DFT results

When the point defect Sn(Sc)× (14-fold site) in Sc4RuRh2Sn in R-3m (supercell of 32 atoms) is calculated with HSE06, the DOS within ~0.4 eV of E_F is 0.355 states/eV per atom. We ran PBEsol on the point defect V(C)× (next to 5 Hf and 1 Zr) in Hf3ZrC4 in P4/mmm (supercell of 32 atoms) and found that its DOS within ~0.4 eV of E_F is 0.195 states/eV per atom. When the point defect Hg(In) (14-fold site) in Ca4MgIn3 in R-3m (1 in every 12 substituted) is calculated with r²SCAN+SOC, the DOS within ~0.4 eV of E_F is 0.460 states/eV per atom. We ran LDA+U on Y2VAsO8 in I-4m2 and found that its V/N is 12.8 Å³ per atom. We ran PBEsol+DMFT on a neutral Fe-on-Ge antisite (site 2 of 3) in ZrFe6Ge6 in P6/mmm (39-atom cell) (remark: not the ground state) and found that its largest lasting magnetic moment of any d shell in the paramagnetic regime is 2.400 μB and its largest instantaneous d-shell magnetic moment is 2.709 μB. We ran PBEsol on Se substituting for O (site 1 of 2) in Rh2O3 in Pbcn (1 in 24) (remark: doubtful: it includes the strain energy of another functional's geometry) and found that its ΔE_sub is 3.57 eV. We ran r²SCAN on Nb substituting for Hf in Hf2Si in I4/mcm (1 in 16) and found that its ΔE_sub is 0.16 eV. We ran rev-vdW-DF2 on beta-Mn-type Mo3Al2C (remark: doubtful: it includes the strain energy of another functional's geometry) and found that its formation energy is -0.20 eV per atom.